crystal  system  method  remark  mean ICOHP for Br-Cu pairs where the added Br binds to 3 Cu [eV]  avg. Br-Cu bond order from ICOBI, added Br on 3 Cu
initially clean Cu(110) after adsorption of 16.7 Br atoms per nm²  0.72 nm² cell  r2SCAN+rVV10  a rebuilt layer, which a real surface needn't reach; from a provisional projection  -1.23  0.19